DFT results

Crystal	Space group	Case	experiment	Functional	Result
LuAuAl	P-62m	-	-	PBEsol	magnetization M 0.0 μ_B/atom
Bi2AlS4I	C2/m	-	-	HSE06	computed E_gap 2.3 eV
TaCo2Ni7	P4/nmm	-	-	r2SCAN	density ρ 10.53 g/cm3; decomposition energy ΔE_d (compound minus competing phases) 35 meV/atom; atomization energy per atom 5.11 eV/atom; electronic density of states at the Fermi level N(E_F) 0.74 per eV per atom
CsBr2F	#187	-	-	r2SCAN+rVV10	heat of formation -1.5 eV/atom
PdFeKF6	#51	-	-	HSE06	heat of formation -2.3 eV/atom
W2YB6	#71	-	-	PBE	rigidity modulus 172 GPa; elastic modulus (E) 419 GPa
Ga5CoY	#123	compare: unasked	-	PBEsol	GGA-PBEsol atomic volume 16.64 Å³/atom; E_form at the PBEsol level -0.513 eV/atom
C15 Al2Lu	-	-	-	r2SCAN	heat of formation -0.5 eV/atom
WN2	P-6m2	-	-	r2SCAN	rigidity modulus 241 GPa; elastic modulus (E) 597 GPa
KHgSb	P63/mmc	-	-	HSEsol	heat of formation -0.4 eV/atom
CuBa2NaO4	#123	-	-	r2SCAN	density ρ 5.54 g/cm3; decomposition energy ΔE_d (compound minus competing phases) 28 meV/atom; atomization energy per atom 4.54 eV/atom
perovskite yttrium manganate	-	-	YMnO3 (hexagonal, P63cm): density = 5.14 g/cm³ (single crystal)	r2SCAN+U	density ρ 5.60 g/cm3